P on N's site next to P on N's site in wurtzite GaN in P63mc (charge +1, spin 1/2, about Cs symmetry, nucleus: Ga with 3 N at 1.92 Å and 1 P at 2.29 Å, 2.29 Å from the atom with the most spin, mean of 2 alike) was studied in HSE06 (remark: this charge is never the stable one; the isotropic part lacks core polarization), where its principal value of A(⁶⁹Ga) closest to zero equals 22.1 MHz, its ⁶⁹Ga A-tensor eigenvalue of intermediate magnitude equals 23.4 MHz and its largest-magnitude principal value of the ⁶⁹Ga hyperfine tensor equals 93.2 MHz. Within HSE06, the N-Sn pair (NO–SnGa) in monoclinic gallia (charge +1, spin 1/2, on the Ga site with 6 O at a mean 2.00 Å and the O site with 3 Ga at a mean 1.87 Å, about Cs symmetry, nucleus: Ga with 3 O at 1.82 to 1.85 Å and 1 N at 1.89 Å, 1.89 Å from the atom with the most spin, mean of 2 alike) (remark: the isotropic part lacks core polarization) is found to have a principal value of A(⁶⁹Ga) closest to zero of -102 MHz, a ⁶⁹Ga A-tensor eigenvalue of intermediate magnitude of -107 MHz and a largest-magnitude principal value of the ⁶⁹Ga hyperfine tensor of -110 MHz.